| Formula | Space group | Case | Functional | Remark | Result |
|---|---|---|---|---|---|
| clean tungsten (110) surface | - | Mo(CO)6 adsorbed on a full inhibitor layer of benzenethiol (bound by PhSH → C6H5* + S* + ½ H2; 2.0 per nm²), supercell area 1.48 nm², p_gas = 10 Pa | transition-state theory on optB88-vdW//r2SCAN+rVV10 | not checked against measurements; with estimated vibrations | log10 of the equilibrium site occupancy (fraction of sites) by the intact molecule at 250 °C, neglecting reactions -9.0 |
| tetragonal TaAs | I41md, No. 109 | substrate-free layer, 1.8 nm thick, parallel to the (112) plane, 16 atomic layers thick, inequivalent surfaces, Ta termination on top | RPBE on rescaled r2SCAN geometries | functionals differ widely on its moments | maximum atomic magnetic moment 0.47 μ_B; min. on-site moment μ_min (negative if antiparallel to μ_max) -0.01 μ_B; signed sum of atomic magnetic moments in the 32-atom cell 1.08 μ_B |
| ion-pair production in the gas phase (e + InF(OH) → In(OH)⁺ + F⁻ + e) | - | - | ωB97M-V//ωB97X-D3(BJ) | not checked against measurements | 0 K thermochemical threshold energy 8.61 eV |
| transition state for the gas-phase silylation reaction Zn(C2H5)2 + SiH2Cl2 → Zn(SiHCl2)(C2H5) + C2H6 | - | reaction path with spin multiplicity 1 | ωB97X-D3(BJ) | - | length of the breaking Zn–C bond 2.14 Å; Mayer bond order (MBO) of the Zn–C bond being broken 0.57; length of the breaking H–Si bond 1.88 Å; Mayer bond order (MBO) of the H–Si bond being broken 0.54; forming Zn–Si bond length 2.96 Å; Zn–Si Mayer bond order (forming bond) 0.00 |